Crystal; Space group; System; Method; Remark; Result
Eu2Cu2In; Immm, orthorhombic; -; DFT (PBEsol); -; mean atomic volume 22.2 Å3/atom
CaAuSb; P6_3mc, hexagonal; -; r2SCAN meta-GGA; -; "cell parameter a 4.651 Å; lattice constant c 8.049 Å; density 7.905 g/cm^3; mean nearest-neighbour (NN) spacing 2.877 Å; shortest Au–neighbor distance in the first coordination shell 2.722 Å; d_max from Au to its first coordination shell 3.542 Å"
Rb2K3AgO2Te; Pmm2; +2% biaxial strain in the (100) plane; r2SCAN meta-GGA; -; "softest optical mode frequency at q = 0 (negative if unstable) 49.10 cm⁻¹; average high-frequency dielectric constant 3.193; isotropically averaged refractive index n(λ → ∞) 1.787"
Cd3ZnSe4; R3m, rhombohedral; 2 GPa; Stillinger-Weber (force field); -; softest optical mode frequency at q = 0 (negative if unstable) 48.60 cm⁻¹
HfTi4NbN6; P4/mmm, tetragonal; -; DFT-LDA; -; density of electronic states g(E) within roughly 0.4 eV on either side of the Fermi level 0.429 states/eV per atom
BaMgAl3; I-4m2; -1% uniaxial strain along [100]; r2SCAN meta-GGA; -; "density of electronic states g(E) within roughly 0.2 eV on either side of the Fermi level 0.336 states/eV per atom; strain energy per atom 0.541 meV atom⁻¹; uniaxial tensile stress (negative in compression) -0.742 GPa"
GaAl3P3Sb; Pmm2, orthorhombic; -; r2SCAN meta-GGA; doubtful; static k value 10.8
Mg3ZnSi2O8; Cm, monoclinic; +3% uniaxial deformation along [001]; DFT (PBEsol); -; "strain energy per atom 6.721 meV atom⁻¹; uniaxial tensile stress (negative in compression) 8.006 GPa"
NiAg; R-3m; -; AM05; -; mean atomic volume 13.6 Å3/atom
RbLiZnF6; P312, trigonal; +1.5% uniaxial deformation along [0001]; r2SCAN meta-GGA; doubtful: the average over energy may be far from the value at the Fermi level itself, and can even change the other way; density of electronic states g(E) within roughly 0.2 eV on either side of the Fermi level 1.140 states/eV per atom
FePtAgNi5; P4/mmm, tetragonal; -; r2SCAN meta-GGA; -; softest optical mode frequency at q = 0 (negative if unstable) 105.0 cm⁻¹
YRh2NiB; P4/mmm, tetragonal; +2% uniaxial deformation along [100]; r2SCAN meta-GGA; -; softest optical mode frequency at q = 0 (negative if unstable) 64.75 cm⁻¹
EuIr2Ge2; I4/mmm, tetragonal; -; PBEsol+SOC; -; net magnetization 1.35 Bohr magnetons per atom
F; R-3m, rhombohedral; -; DFT-LDA; without LO-TO splitting; highest-frequency Γ mode without LO–TO splitting 975 cm⁻¹
K2ThSnSeS3; Pm; -; rev-vdW-DF2; -; mean atomic volume 28.5 Å3/atom
Y2SnS; R-3m, rhombohedral; -; PET-OMAD-S (machine-learned potential); -; incompressibility 76 GPa
In5GaP6; C222, orthorhombic; -; PET-MAD-S 1.6 (machine-learned potential); without LO-TO splitting; highest-frequency Γ mode without LO–TO splitting 344 cm⁻¹
MoZnAl2; I-4m2, tetragonal; -; PET-OMat-S (machine-learned potential); -; "shear modulus (VRH average) 97.83 GPa; Hill-averaged Young's modulus 236.4 GPa; C11 240.8 GPa; C12 115.9 GPa; C13 60.66 GPa; C33 261.6 GPa"
Mg2AgInSe4; I-42m, tetragonal; (100) plane strained biaxially by -0.75%; r2SCAN meta-GGA; -; "strain energy per atom 0.412 meV atom⁻¹; mean in-plane stress σ∥ (positive = tensile) -0.327 GPa"
Sc2HgIn; Fm-3m; -; HSE06 hybrid DFT; -; calculated energy gap 0.00 eV
CoPdNi4; P2/m, monoclinic; -; EAM (force field); -; "frequency of the highest optical mode at Γ in the computed cell 298.8 cm⁻¹; excess enthalpy over a mechanical mixture of I4/mmm CoNi2 and I4/mmm PdNi2 10.11 meV atom⁻¹"
MnHfN2; P3m1; on the lattice of ZnHfN2; SCAN+rVV10; -; net magnetization 1.24 Bohr magnetons per atom
CaPd3B; P4mm, tetragonal; +4.5% shear, axes [001] and [110]; HSE06 hybrid DFT; without LO-TO splitting; highest-frequency Γ mode without LO–TO splitting 480 cm⁻¹
HfSnPt2Se8; P2/m, monoclinic; +1.2% uniaxial deformation along [100]; HSE06+D3(BJ); -; "calculated minimum direct band gap 0.838 eV; strain energy per atom 0.988 meV atom⁻¹; uniaxial tensile stress (negative in compression) 1.201 GPa"